trigonal Sr2YbS3 in P-3m1, no. 164 by r2SCAN+rVV10 => absorption of a small sphere in water (400 to 700 nm) 3.1 μm²/μm³, absorption of a small sphere in water (700 to 1350 nm) 4.3 μm²/μm³
hexagonal Mg2WMoN4 in P-6m2, no. 187 by r2SCAN => bulk modulus 272 GPa
RbZnNpTe3 in Cmcm by r2SCAN+rVV10 shifted to the HSE06 gap => computed onset above band gap 0.17 eV, onset of direct absorption at 10 per μm 2.53 eV, direct absorption at 589 nm 8.0 per μm, efficiency of an ideal solar cell 0.5 μm thick by direct absorption 26.5 %
monoclinic Li2Co(SO4)2 by r2SCAN+U => bulk over shear modulus 1.79, longitudinal sound speed 5.70 km/s, transverse sound speed 3.23 km/s, mean sound speed 3.59 km/s, Debye temperature 473 K, minimum lattice thermal conductivity 1.3 W/(m K)